Simulation summary

PdScY (space group Pnma) / WC (remark: doubtful: it includes the strain energy of another functional's geometry) / formation energy: -0.66 eV/atom
B11 TiAu (space group P4/nmm) / LDA (remark: doubtful: it includes the strain energy of another functional's geometry) / formation energy: -0.47 eV/atom
BeMg₅S₃Te₃ (space group Cm) / PET-OMat-S+D3(BJ) (machine-learned potential) / formation energy: -1.04 eV/atom
Al₈IrTiHf (space group I4/mmm) / PBEsol / formation energy: -0.48 eV/atom